With PBE, we obtain for Cd1 Mg1 O8 W2 [P2] (under uniaxial strain of +3.6% in the [001] direction, other dimensions fixed) a strain-induced change in total energy of 10.71 meV/atom and a σ_uniaxial (tensile > 0) of 7.969 GPa.
Calculations on Al1 As1 Bi1 Ga1 [I2_12_12_1] (+2% equibiaxial strain in (001)) with r²SCAN yield a strain-induced change in total energy of 5.747 meV/atom and a direction-averaged in-plane stress σip (positive for tension) of 1.679 GPa.
With revTPSS, we obtain for Cd1 Pb1 Se1 Te1 [R3m] (uniaxial [0001] strain of -1.6%) a strain-induced change in total energy of 0.877 meV/atom and a σ_uniaxial (tensile > 0) of -0.608 GPa.
With PET-OMat-S (machine-learned potential), we obtain for a nanosheet of S2 V1 (εxx = +1.5%, other strain components zero, x ∥ shortest lattice vector) a strain-induced change in total energy of 1.661 meV/atom and a σ2D (uniaxial, tensile positive) of 1.181 N/m.
With r²SCAN, we obtain for KSrCO3F [P-6m2] (+1.5% uniaxial strain along [0001]) a strain-induced change in total energy of 1.095 meV/atom and a σ_uniaxial (tensile > 0) of 1.422 GPa.
With MACE-MPA-0 (machine-learned potential), we obtain for 27R-SiC [R3m] (+4.5% uniaxial strain along [0001], other dimensions held) a strain-induced change in total energy of 33.14 meV/atom and a σ_uniaxial (tensile > 0) of 21.33 GPa.
With GFN1-xTB (tight binding), we obtain for Bi2 Ge1 Te4 [R-3m] (-1% equibiaxial strain in (0001)) a strain-induced change in total energy of 1.079 meV/atom and a direction-averaged in-plane stress σip (positive for tension) of -0.606 GPa.
Calculations on Ag1 Au4 Cu1 Sn6 [P3m1] (uniaxial [0001] strain of +0.5%) with PBEsol (remark: doubtful) yield a strain-induced change in total energy of 0.255 meV/atom.
With PET-OMAD-S (machine-learned potential), we obtain for VCoSi [Pnma] (+3% biaxial strain in the (001) plane) a strain-induced change in total energy of 23.48 meV/atom and a direction-averaged in-plane stress σip (positive for tension) of 10.26 GPa.
Calculations on Co6 Fe1 Pt1 [P4/mmm] (strained +3.6% in shear between [001] and [100]) with EAM (force field) yield a strain-induced change in total energy of 4.646 meV/atom and a tangential stress of 3.619 GPa.
Calculations on O5 Ta2 [Pmmn] (-2.4% equibiaxial strain in (001)) with SevenNet-0 (machine-learned potential) yield a strain-induced change in total energy of 21.95 meV/atom and a direction-averaged in-plane stress σip (positive for tension) of -10.18 GPa.
With GFN1-xTB (tight binding), we obtain for SnGe [P-6m2] (+3% biaxial strain in the (11-20) plane, other dimensions held) a strain-induced change in total energy of 23.20 meV/atom and a direction-averaged in-plane stress σip (positive for tension) of 4.076 GPa.
Calculations on O3 Si1 Zn1 [R32] (under uniaxial strain of +4.5% in the [11-20] direction, other dimensions fixed) with rigid-ion Morse (force field) yield a strain-induced change in total energy of 14.61 meV/atom and a σ_uniaxial (tensile > 0) of 9.730 GPa.
With PET-MAD-S 1.6 (machine-learned potential), we obtain for Ge1 Si1 Ti2 [Pmmm] (ε_biax = +3% in the (001) plane, all other strains zero) a strain-induced change in total energy of 26.38 meV/atom and a direction-averaged in-plane stress σip (positive for tension) of 8.726 GPa.
With LDA, we obtain for As1 B1 [P6_3/mmc] (-1% equibiaxial strain in (0001)) a strain-induced change in total energy of 5.566 meV/atom and a direction-averaged in-plane stress σip (positive for tension) of -5.103 GPa.
Calculations on Ga1 N2 Sc1 [P4/mmm] (+3% equibiaxial strain in (001)) with PBE yield a strain-induced change in total energy of 18.25 meV/atom and a direction-averaged in-plane stress σip (positive for tension) of 8.407 GPa.